{"formula": "CLaLi2Si2", "sg": "I4/mmm", "case": "face: (0 0 1)", "xc": "PBEsol, with faces that a learned potential relaxed and DFT didn't", "formation energy of a 5 nm particle, from slabs that a learned potential relaxed and DFT didn't [eV per atom]": -0.145}
{"formula": "C2Hg2Zr3", "sg": "R-3m", "xc": "r²SCAN", "shear modulus [GPa]": 55, "Young's modulus [GPa]": 144}
{"formula": "AsLaLi4Na2Sb2", "sg": "R3m", "xc": "HSE", "computed least direct gap [eV]": 1.53, "computed band gap with spin-orbit coupling [eV]": 0.62}
{"formula": "Ca2Mn2O5", "sg": "Pbam", "xc": "r2SCAN+U", "net magnetic moment [μB per atom]": 0.00}
{"formula": "Ga3Pt2(0001) surface", "sg": "R-3m", "xc": "r2SCAN+rVV10", "work function [eV]": 4.59}
{"formula": "La5O12Y3(111) surface", "sg": "I2_13", "xc": "r²SCAN", "surface energy [J/m²]": 0.85}
{"formula": "Li2Ni6O7", "sg": "R-3m", "xc": "r2SCAN+U+rVV10", "shear modulus [GPa]": 102, "Young's modulus [GPa]": 258}
{"formula": "Cu2GeMgSe4", "sg": "I-4", "xc": "r2SCAN+rVV10", "net magnetic moment [μB per atom]": 0.00}
{"formula": "Al17Au18S36Ta", "sg": "P-3m1", "xc": "B3LYP", "computed band gap [eV]": 1.38}
{"formula": "Be2Ga2MgN4", "sg": "P-3m1", "xc": "r²SCAN", "net magnetic moment [μB per atom]": 0.00}
{"formula": "Cr5O12", "sg": "Pbcn", "xc": "r2SCAN+U", "largest atomic moment [μB]": 2.27, "magnetisation [T]": 0.00, "lead of parallel spins over the best other order [meV per magnetic atom]": -20}
{"formula": "AcPt3", "sg": "Pm-3m", "xc": "r²SCAN", "formation energy [eV per atom]": -0.75}